Computed values

stannite-type Cu2CoSiS4 was studied in r2SCAN (remark: not the ground state; without LO-TO splitting), where its ω$_{max}$(Γ) equals 488 1/cm. Cs$_{2}$Ga$_{2}$BrCl$_{5}$ in P1 was studied in PBEsol (remark: without LO-TO splitting), where its ω$_{max}$(Γ) equals 356 1/cm. BiGeTe$_{2}$ in R$\bar{3}$m was studied in HSE06 (remark: without LO-TO splitting), where its ω$_{max}$(Γ) equals 147 1/cm. InGa2AlSb4 in I-4 was studied in PBEsol (remark: without LO-TO splitting), where its ω$_{max}$(Γ) equals 298 1/cm. Within PBEsol, BiLuO3 in R3c (remark: without LO-TO splitting) is found to have an ω$_{max}$(Γ) of 610 1/cm. Si$_{2}$Ge$_{3}$C in Imm2 was studied in SevenNet-0 (machine-learned potential) (remark: doubtful: it relaxed to a cell whose proportions differ from the given one's by over 8%; without LO-TO splitting), where its ω$_{max}$(Γ) equals 596 1/cm. PdAg2 in P-3m1 was studied in r2SCAN (remark: without LO-TO splitting), where its ω$_{max}$(Γ) equals 177 1/cm. Within PBEsol, TaGa in Cmcm (remark: without LO-TO splitting) is found to have an ω$_{max}$(Γ) of 302 1/cm.